Calculated properties

Formula; Space group; Theory; Remark; Maximum zone-center phonon frequency (no LO-TO splitting) [cm-1]
Au3AgSn3; R-3; GGA-PBEsol; without LO-TO splitting; 157
GaAlAsSb; Pmc21; GGA-PBEsol; without LO-TO splitting; 349
InPO4; I-4; MACE-MPA-0 (machine-learned potential); without LO-TO splitting; 970
Cu2YLaO4; No. 164; MACE-MPA-0 (machine-learned potential); without LO-TO splitting; 708
PbLi2Rb2O4; No. 12; MACE-MPA-0 (machine-learned potential); without LO-TO splitting; 535
Zn4AuHf; No. 191; GGA-PBEsol; without LO-TO splitting; 227
SrBa2S3; No. 71; GGA-PBEsol; without LO-TO splitting; 212
OsRuTe4; No. 10; PET-OMAD-S (machine-learned potential); without LO-TO splitting; 227
PdAu3Sn6; P21/c; GGA-PBEsol; without LO-TO splitting; 186
Tl2KBr3; No. 71; GGA-PBEsol; without LO-TO splitting; 116
Cu2Y3; No. 65; MACE-MPA-0 (machine-learned potential); without LO-TO splitting; 143
InPtMg; No. 216; PET-OMat-S (machine-learned potential); without LO-TO splitting; 215
CoFe3Mn; No. 8; GGA-PBEsol; without LO-TO splitting; 314
Sn2AuPd3Sb6; No. 148; PET-OMAD-S (machine-learned potential); without LO-TO splitting; 195
Zn6Ni5Co; No. 65; PET-OMat-S (machine-learned potential); without LO-TO splitting; 261
AlAu6MgBa2; No. 166; GGA-PBEsol; without LO-TO splitting; 362
AgFrF5; No. 12; GGA-PBEsol; without LO-TO splitting; 595
Cu5Co3; No. 166; MEAM (force field); without LO-TO splitting; 232
NbZr2CN2; No. 139; GGA-PBEsol; without LO-TO splitting; 636
PtAg3; C2/m; EAM (force field); without LO-TO splitting; 195
MoTa4C4; No. 87; PET-OMAD-S (machine-learned potential); without LO-TO splitting; 740
ordered Ta0.5Nb0.5Ge2; No. 12; PET-OMat-S (machine-learned potential); without LO-TO splitting; 212
Sr6ZnBi2; P-62m; MACE-MPA-0 (machine-learned potential); without LO-TO splitting; 107
Ti6CO2; No. 58; MACE-MPA-0 (machine-learned potential); without LO-TO splitting; 555
Ni3Pd4Co; No. 156; GGA-PBEsol; without LO-TO splitting; 293
Mg4Co; C2/c; MACE-MPA-0 (machine-learned potential); without LO-TO splitting; 259
MoTi4; No. 11; EAM (force field); "doubtful: it relaxed to a cell whose proportions differ from the given one's by over 8%; without LO-TO splitting"; 303
SrCo2N2; I4/mcm; MACE-MPA-0 (machine-learned potential); without LO-TO splitting; 704
Bi2CaF8; No. 139; SevenNet-0 (machine-learned potential); without LO-TO splitting; 384
GaZnAgTe3; No. 8; GGA-PBEsol; without LO-TO splitting; 215
In6Ga2Bi; C2/m; GGA-PBEsol; without LO-TO splitting; 111
Pd6Pt2Nb; No. 12; GGA-PBEsol; without LO-TO splitting; 209